DFT results

When Co3Ru (Pm-3m) is calculated with WC, the net magnetic moment is 0.83 μB/atom.

When ScGa2AlO6 (R3) is calculated with r2SCAN+rVV10, the mean electron effective mass is 0.37 m_e.

In the lab, NaCl (rock salt, Fm-3m) shows an electron affinity of 0.5 eV (single crystal, from lowering of Na work function at Na colloids in NaCl, photoconductivity versus photoemission threshold). We ran vdW-DF-cx on rock-salt NaCl (0 0 1) (Fm-3m) (t_film = 5.6 Å) and found that its electron affinity is 1.14 eV.

We ran DFT (PBEsol) on CoIr2Al3 (P-3m1) (remark: doubtful) and found that its density of states within about 0.4 eV of the Fermi level is 0.339 states/eV per atom.